Calculated properties

ZrNa<sub>2</sub>Ge<sub>2</sub>O<sub>7</sub> (space group P-1)
functional: DFT-r2SCAN
E-modulus: 98 GPa

CdAsP (space group I212121)
functional: DFT-HSE06
E-modulus: 65.1 GPa
shear modulus μ: 26 GPa
elastic bulk modulus: 46 GPa

FeGdB<sub>4</sub> (space group Pbam)
functional: DFT-r2SCAN
E-modulus: 415 GPa

Zn<sub>3</sub>HgSe<sub>4</sub> (space group Pmn2<sub>1</sub>)
functional: DFT-HSE06
E-modulus: 65.3 GPa
shear modulus μ: 25 GPa
elastic bulk modulus: 58 GPa

CuSbS (space group Pnma)
functional: DFT-HSE06
E-modulus: 67.5 GPa
shear modulus μ: 26 GPa
elastic bulk modulus: 55 GPa

Cs<sub>2</sub>AsTe<sub>3</sub> (space group P2<sub>1</sub>/c)
functional: DFT-HSE06
E-modulus: 12.7 GPa
shear modulus μ: 5 GPa
elastic bulk modulus: 10 GPa
universal anisotropy index: 0.91

Zn4Se3S (space group R3m)
functional: DFT-HSE06
E-modulus: 78.9 GPa
shear modulus μ: 30 GPa
elastic bulk modulus: 65 GPa

YAuS2 (space group P63/mmc)
functional: DFT-HSE06
E-modulus: 36.7 GPa
shear modulus μ: 13 GPa
elastic bulk modulus: 60 GPa

stannite Ag2CdGeSe4 (space group I-42m)
functional: DFT-HSE06
E-modulus: 43.4 GPa
shear modulus μ: 16 GPa
elastic bulk modulus: 50 GPa
universal anisotropy index: 0.75

Zn<sub>2</sub>MgSe<sub>3</sub> (space group Cc)
functional: DFT-HSE06
E-modulus: 63.2 GPa
shear modulus μ: 24 GPa
elastic bulk modulus: 57 GPa